Simulation summary

formula	symmetry	system	functional	computed bandgap [eV]	measured
tetragonal Fe<sub>2</sub>STe	#99	-	r²SCAN-L	0.0	-
FeCoZn	I4mm	(100) surface, 11.4 Å film	HISS	0.0	-
tetragonal Ba<sub>2</sub>AuO<sub>4</sub>	#139	-	DFT (r2SCAN)	0.0	-
monoclinic NbRh(010) surface	#11	t<sub>film</sub> = 9.1 Å	GAM	0.0	bulk NbRh (phase not stated): band gap 0 eV (a metal, no gap)
Hf2WAlGa2	C2/m	-	hybrid DFT (HSE06)	0.0	-
orthorhombic TaAlB(100) surface	#63	t<sub>film</sub> = 9.9 Å	hybrid DFT (HSE06)	0.0	-
rhombohedral SrMnF<sub>6</sub>	#166	-	hybrid DFT (HSE06)	5.1	-
rhombohedral palladium monotelluride(11-20) surface	#160	t<sub>film</sub> = 5.5 Å	r²SCAN+rVV10	0.0	bulk PdTe (NiAs type, P63/mmc): band gap 0 eV (a metal, no gap)
TiCu4	Pnma	(001) surface, 6.4 Å film	hybrid DFT (HSE06)	0.0	-
tetragonal Zr<sub>8</sub>Au(100) surface	#139	t<sub>film</sub> = 9.6 Å	r²SCAN+SOC	0.0	-
monoclinic K<sub>4</sub>HClBr<sub>2</sub>	#10	-	hybrid DFT (HSE06)	4.8	-
Sr3Ni	P6322	-	DFT (PBEsol)	0.0	-